Task: estimate the LC-ωPBE-D3(BJ)/SMD//B3LYP-D4 result for the aqueous cleavage of the Si-H bond of Si(SiH3)(NH2)(OH)-H (a cluster model of silicon with nitrogen) by F⁻ (3 further explicit waters, etchant at 1 mol/L, associative path) (remark: this method missed its lab check; the change with temperature is unreliable).
Answer: log10 of the per-bond transition state theory rate in s⁻¹ at 80 °C in 1 M etchant 0.1

Q: What does LC-ωPBE-D3(BJ)/SMD//B3LYP-D4 give for the cleavage of the Si–O bond by aqueous OH⁻ in the Si(OH)3-OSi(OH)3 cluster model of SiO2 (1 further explicit water, etchant at 1 mol/L, associative path) (remark: this method missed its lab check; the change with temperature is unreliable; with so few waters the separated reactants lie too high, so the etchant seems too reactive)?
A: The log10 of the per-bond transition state theory rate in s⁻¹ at 80 °C in 1 M etchant is 4.6.

Q: What does LC-ωPBE-D3(BJ)/SMD//B3LYP-D4 give for HF2⁻ attack on cluster-modeled low-k organosilicate (Si(OSiH3)2(CH3)-OSiH3) in water with Si-O bond rupture (3 further explicit waters, etchant at 1 mol/L, associative path) (remark: this method missed its lab check; the change with temperature is unreliable)?
A: The log10 of the per-bond transition state theory rate in s⁻¹ at 80 °C in 1 M etchant is 0.6.

Q: What does LC-ωPBE-D3(BJ)/SMD//B3LYP-D4 give for the aqueous cleavage of the Sn-O bond of Sn(OH)3-OZn(OH)(H2O)2 (a cluster model of an oxide of In, Ga, Zn or Sn, such as IGZO or ITO) by OH⁻ (3 further explicit waters, etchant at 1 mol/L, hydrolysis) (remark: this method missed its lab check; the change with temperature is unreliable; the metal has fewer neighbors than in many solids, so may react far more easily than its film; the metal may hold too few waters; ωB97M-V's barriers on metals are below measured ones; forms with a further bridge, which can be much lower, were left out)?
A: The log10 of the per-bond transition state theory rate in s⁻¹ at 80 °C in 1 M etchant is 4.8.